DFT results

Formula & Symmetry & System & Theory & Result \\
\hline
SnMn₂SiO₆ & Pna2₁, No. 33 & - & r2SCAN+U+rVV10 & E_form -2.28 eV per atom \\
HfO(CO3) & P21/c & no spin & r2SCAN+rVV10 & V/N 11.7 Å3/atom \\